DFT results

| Crystal | System | Theory | Remark | r(B_attacked–N_leaving) [Å] | B–H distance (attacked atom to the molecule's attacking atom) [Å] | H–H separation between the attacking and transferring atoms of the molecule [Å] | N(leaving)–H(transferred) distance [Å] |
|---|---|---|---|---|---|---|---|
| amorphous BN with sp² bonding | reaction B-N + H2 → B-H + H-N of one molecule with one B-N bond, at one 1.46 Å bond picked as typical, with the attacked B bonded to 3 N, and the leaving N to 3 B at angles of 119° and 129° to the bond, in the product | r²SCAN+rVV10 | the glass is a bond-switching model; the attacked bond doesn't fully break | 1.68 | 1.23 | 2.14 | 1.03 |